First-principles data

amorphous-phase InGaZnO₄, Zn atom (bonded to 4 O; 3.99 Å from the defect) at interstitial H (charge -1; as a hydroxyl; nearest metals Zn at 2.4 Å, Ga at 2.4 Å, Zn at 2.5 Å, In at 2.7 Å and In at 2.8 Å)
functional: LAK on r2SCAN geometries
remark: such values missed their lab check; a learned potential made the glass; metals trap two of the electrons, and in HSE06 such forms are almost never as stable as charge +1
quadrupole coupling C_Q of ⁶⁷Zn: 11.9 MHz

*MoO((CH₃)₃CN) → *Mo((CH₃)₃CN) + *O step on molybdenum (111)
functional: rev-vdW-DF2
remark: this method missed its lab check
activation barrier from the adsorbed reactant: 1.19 eV

gas-phase reaction MoO2Br2 + SiH3OH → MoO2(OSiH3)Br + HBr, second reactant: a molecular model of a lone silanol, in its smallest model; surface modeled: silica
functional: PBE0-D3(BJ)//ωB97X-D3(BJ)
remark: not checked against measurements
reaction enthalpy at 298 K: 7.5 kJ/mol

the aqueous equilibrium [Cu(H2O)4]⁺ + C2H2N3⁻ ⇌ [Cu(C2H2N3)(H2O)] + 3 H2O, ligand, in any protonation state: 1,2,3-triazole
functional: PBE0-D3(BJ)/SMD//B3LYP-D4 with no outer waters
remark: the same calculation in ωB97M-V/SMD missed its lab check; the method's mean absolute error on like measurements is 8.8 log units
log10 of the binding constant at 25 °C: 14.0